First-principles data

With DFT (PBEsol), we obtain for trigonal GaAlAs2 (11-20) (space group P3m1, trigonal) (film thickness 4.0 Å) a valence band maximum below the vacuum level of 5.67 eV. Calculations on the neutral point defect V_{Se} in a sheet of Al2TeSe (36-atom simulation cell) with HSE06@PBE (remark: doubtful) yield a valence band maximum below the vacuum level of 5.56 eV. Calculations on beta-silicon nitride (0001) (film thickness 4.4 Å) with HSE06@PBE yield a valence band maximum below the vacuum level of 6.75 eV. With PBE+rVV10L, we obtain for a 2D sheet of monoclinic GaInSe2 (space group Cm, monoclinic) (2 layers thick) a valence band maximum below the vacuum level of 5.57 eV. Calculations on orthorhombic Al3PSb2 (100) (space group Imm2, orthorhombic) (film thickness 10.5 Å) with LAK yield a valence band maximum below the vacuum level of 5.34 eV. Calculations on trigonal AlIn2Sb2As (11-20) (space group P3m1, trigonal) (film thickness 4.4 Å) with DFT (PBEsol) yield a valence band maximum below the vacuum level of 5.03 eV. Calculations on orthorhombic CsCNS (100) (space group Pnma, orthorhombic) (film thickness 11.9 Å) with rev-vdW-DF2 yield a valence band maximum below the vacuum level of 5.45 eV. With rev-vdW-DF2, we obtain for a 2D sheet of rhombohedral BiSbSeTe2 (space group R3m, rhombohedral) (3 layers thick) (remark: doubtful) a valence band maximum below the vacuum level of 4.96 eV. Calculations on trigonal AlGaN2 (11-20) (space group P3m1, trigonal) (film thickness 6.3 Å) with vdW-DF yield a valence band maximum below the vacuum level of 5.88 eV. With DFT (PBE), we obtain for rock-salt thallium iodide (110) (film thickness 15.1 Å) a valence band maximum below the vacuum level of 5.40 eV. In the lab, TlI (Cmcm) shows an ionisation energy of 5.6 eV (p-type). With HSE06@PBE, we obtain for a 2D sheet of monoclinic SnSSe (space group P21/m, monoclinic) (2 layers thick) a valence band maximum below the vacuum level of 6.57 eV. With WC, we obtain for the (11-20) surface of Li2CdZnP2 (space group R3m) (6.3 Å film) a valence band maximum below the vacuum level of 4.22 eV.